First-principles data

Calculations on monoclinic Bi₂SrBaB₂S₈ (Cm, #8) with r2SCAN+D3(BJ) (remark: doubtful: it includes the strain energy of another functional's geometry) yield a ΔH_mix relative to BaBiBS₄ (C2/m) and SrBiBS₄ (C2/m) of 1.470 meV atom⁻¹.